PBEsol gives zinc-blende SnC a computed smallest direct gap of 0.593 eV.
SevenNet-l3i5 (machine-learned potential) predicts that SrHfO<sub>3</sub> (Imma) has an energy relative to the I4/mcm structure of -4.38 meV/atom.
PBEsol+D3(BJ) predicts that AgAlO<sub>2</sub> (P6<sub>3</sub>/mmc) ((0001)-plane biaxial strain: +1.5%, cell clamped out of plane) (remark: doubtful) has a hole mass (harmonic mean over directions) of 2.294 m_e.
PBEsol gives Li<sub>4</sub>ScNbN<sub>4</sub> (P2/m) (uniaxial strain ε = -2% along [100]) a computed smallest direct gap of 1.041 eV.